First-principles data

reaction Mo(CH3NCH2)(N(CH3)2)3* → Mo(N(CH3)2)3* + CH3NCH2* on Mo/Si-terminated tetragonal MoSi2(110) by rev-vdW-DF2 (remark: this method puts whole depositions too far uphill) -> surface reaction energy ΔE, each adsorbate in its own cell -0.89 eV
reaction acac* → CH3C(CH)O* + CH3CO* on Al/Cu-terminated η2-CuAl(001) (axes b < c < a), acac: acetylacetonate by rev-vdW-DF2 (remark: not checked against measurements) -> surface reaction energy ΔE, each adsorbate in its own cell 0.01 eV
vitreous GeS2, reaction S-S + HBr → S-Br + H-S of one molecule with one S-S bond, at one 2.06 Å bond picked for a low transition state, with the attacked S bonded to 1 S and 1 Ge, and the leaving S to 2 S at an angle of 107° to the bond by PBE0-D3(BJ) on r2SCAN+rVV10 geometries (remark: the same calculation in r2SCAN+rVV10 missed its lab check on reaction energies; a learned potential made the glass) -> overall reaction energy from the free gas molecule and guest-free glass to the product (negative if downhill) 0.64 eV
vitreous Ta2O5, reaction Ta-O + H2S → Ta-SH + H-O of one molecule with one Ta-O bond, single typical site: bond length 2.02 Å, Ta under attack with 6 O neighbors, departing O with 2 Ta neighbors and a bond angle of 167° by rev-vdW-DF2 on r2SCAN+rVV10 geometries (remark: the same calculation in r2SCAN+rVV10 missed its lab check on reaction energies; a learned potential made the glass; other bonds change too; the search is unsure in glasses with a metal; the attacked bond doesn't fully break) -> overall reaction energy from the free gas molecule and guest-free glass to the product (negative if downhill) 0.99 eV
the reaction CH3NH2* → CH3NH* + H* on Al/Cu-terminated θ-CuAl2(101) by RPBE//rev-vdW-DF2 (remark: not checked against measurements) -> surface reaction energy ΔE, each adsorbate in its own cell -0.14 eV
reaction Rh(MeCp)(chd)* + O* → Rh(MeCp)* + cyclo[CH(O)CHCH2CH2CHCH]* on Rh(100), chd: 1,3-cyclohexadiene by r2SCAN+rVV10//rev-vdW-DF2 (remark: this method puts whole depositions too far uphill; an adsorbed state has a lower form, perhaps behind a barrier; a ligand is bound by another atom than usual; an adsorbate's ring lies on the surface, and has nearly left its metal) -> surface reaction energy ΔE, each adsorbate in its own cell -2.51 eV
reaction Ni(acac)2* + H* → Ni(acac)* + Hacac* on Ni/Si-terminated NiSi(010) (axes b < a < c), Hacac: acetylacetone (enol), acac: acetylacetonate by optB88-vdW//rev-vdW-DF2 (remark: this method puts whole depositions too far uphill) -> surface reaction energy ΔE, each adsorbate in its own cell -0.29 eV
elementary dissociation Al(N(CH3)2)3* → Al(N(CH3)2)2* + N(CH3)2* on NiAl(100) terminated by Al by r2SCAN+rVV10//rev-vdW-DF2 (remark: this method puts whole depositions too far uphill) -> surface reaction energy ΔE, each adsorbate in its own cell -0.41 eV